Calculated properties

r2SCAN predicts that HfTaN2 [C2/m, no. 12] (no spin) has a ΔE_f of -1.47 eV/atom.
r2SCAN+rVV10 predicts that Nd2InTe [Cmcm, no. 63] has a cell volume per atom of 31.2 Å³/atom.
r2SCAN+rVV10 predicts that ordered Hg0.25Zn0.75Te [P-43m, no. 215] has a cell volume per atom of 29.7 Å³/atom.
r2SCAN predicts that Ti3AlC4 [Pm-3m, no. 221] has a ΔE_f of -0.55 eV/atom.
r2SCAN+rVV10 gives RbNa2Au3Bi2 [R-3m, no. 166] a net magnetization of 0.00 μB per atom.
r2SCAN+rVV10 gives Tb32BePo31 [Pm-3m, no. 221] a cell volume per atom of 31.2 Å³/atom.
r2SCAN gives the (221) surface of Th3Ge2 [P4/mbm] a surface energy σ of 1.37 J m⁻².
r2SCAN predicts that Ra3Sc4O9 [R-3m] has a B_0 of 131 GPa.